We ran r²SCAN on Ti substituting for Al (4-fold site) in Ca₂Al₂O₅ (C2A) [Ima2, orthorhombic] (sublattice concentration 1/8) and found that its net spin moment of the cell is 1 μB and its largest spin moment on one atom is 0.618 μB.
We ran HSE12s+SOC on GaAl2P2Sb [Cm] and found that its calculated band gap is 1.40 eV.
We ran SevenNet-l3i5 (machine-learned potential) on Co2Cu5Al5 [P3m1] and found that its elastic constant C44 is 50.17 GPa and its Poisson's ratio (Hill average) is 0.354.
When a 2D sheet of Al₂Se₅ [C2/m, monoclinic] (1L nanosheet) is calculated with r²SCAN, the electron affinity is 3.82 eV.
When RuZn4 [I4/m] is calculated with r²SCAN, the lattice constant a is 6.289 Å and the lattice constant c is 3.445 Å.
When Ga₄NP₂As(112̄0) [P3m1, trigonal] (3.7 Å thick) is calculated with r²SCAN, the ionization energy is 5.86 eV.
We ran PET-MAD-S 1.6 (machine-learned potential) on neutral interstitial Cu in Al₃Ga₄Sb₇ [R3, rhombohedral] (28-atom supercell, elemental reference states) and found that its formation energy is 1.25 eV.
We ran GGA-PBEsol on Zn₂CuP₂O₈(0 0 1) [P1̄, triclinic] (12.3 Å thick) and found that its surface energy is 0.30 J/m2.
We ran PET-OMat-S (machine-learned potential) on a neutral Al monovacancy in AlCu₂Ni [Cm, monoclinic] (36-atom supercell, elemental reference states) and found that its formation energy is 0.99 eV.
We ran SG4 on Sn₄Au₄Cu₃Ag(0 1 0) [C2/m, monoclinic] (19.6 Å thick) (remark: doubtful: it includes the strain energy of another functional's geometry) and found that its surface energy is 0.92 J/m2.
We ran PET-OMAD-S (machine-learned potential) on Pt₄Lu₃YLi₄Ge₄ [P4̄3m, cubic] and found that its volume is 16.5 Å³/atom.
When ZrNa₂TeO₆(112̄0) [R3̄, rhombohedral] (5.5 Å thick) is calculated with sX-LDA, the ionization energy is 7.29 eV.
We ran LDA on RuLa(112̄0) [P6₃/mmc, hexagonal] (9.7 Å thick) (remark: doubtful: it includes the strain energy of another functional's geometry) and found that its surface energy is 1.17 J/m2.
We ran DD-r2SCANH on Zr substituting for Y in In₂YKCl₆ [R3, rhombohedral] (sublattice concentration 1/4) (remark: doubtful) and found that its calculated widest gap near the Fermi level is 3.233 eV.
When a neutral Ge monovacancy in InPd₅Ge [P4/mmm, tetragonal] (28-atom supercell, elemental reference states) is calculated with r²SCAN, the formation energy is 3.48 eV.
We ran PET-OMat-S (machine-learned potential) on a neutral In antisite on the Pd site (site 2 of 5) in InPd₁₄Sb [P4/mmm, tetragonal] (32-atom supercell, elemental reference states) and found that its formation energy is -1.63 eV.
We ran HSE06 on Zn₂ZrSc(1 1 0) [P4/mmm, tetragonal] (11.5 Å thick) and found that its density of states within about 0.2 eV of the Fermi level is 0.539 states/eV per atom.
We ran HSE06 on SnZnY₂(0 1 0) [P2₁/m, monoclinic] (4.2 Å thick) and found that its calculated band gap is 0.00 eV.
When Sc₄Y₅Mg(1 1 0) [P4/mmm, tetragonal] (7.3 Å thick) is calculated with GGA-PBEsol, the work function is 3.12 eV.
When MoNaF₆(0 0 1) [Fm3̄m, cubic] (12.5 Å thick) is calculated with SCAN+rVV10 (remark: doubtful: the run may have ended in a false, metastable or unconverged electronic or spin state), the density of states within about 0.2 eV of the Fermi level is 0.355 states/eV per atom, the spin polarisation near the Fermi level is 100 % and the largest spin moment on one atom is 0.921 μB.
We ran r2SCAN+D3(BJ)-ATM on Ru₂SrSiP(1 0 0) [I4mm, tetragonal] (4.1 Å thick) and found that its surface energy is 2.00 J/m2.
When the (110) surface of Cs2HfCl4Br2 [C2/m] (12.7 Å film) is calculated with HSE06, the calculated smallest direct gap is 5.102 eV.
When Cd2Hg2ZnS5 [Cm] is calculated with PBEsol+D3 (remark: doubtful: it includes the strain energy of another functional's geometry), the formation energy is -0.57 eV/atom.
When a (110)-oriented film of MnInI₃ (roughly 8 angstroms thick, using the ordered phase's crystallographic axes, outermost iodine atoms replaced by chlorine) is calculated with HSE06, the electron affinity is 3.22 eV.